DFT results

With r2SCAN molecular dynamics, we obtain for the recoil ejection of GeF from the surface of (100) germanium substrate, originally bare with buckled dimers in a p(2×2) pattern, that has taken up 4.7 × 10¹⁴ F atoms cm⁻² (individual trajectory after a 6.046 eV surface-normal kick toward the vacuum on GeF as a whole, linked to the slab by 3 Ge–Ge bonds, its Ge located 1.64 Å below the uppermost atom, 1.28 nm² cell at 0 K) a sum of the sphere-projected local magnetic moments on the GeF at 165.71 fs of 0.18 μ_B and a sum of the sphere-projected local magnetic moments on the GeF at 208.21 fs of 0.26 μ_B.